Computed values

* InAlSb2 (P-4m2), +0.5% uniaxial strain along [100]: PBE+D3(BJ) theoretical smallest direct gap 0.482 eV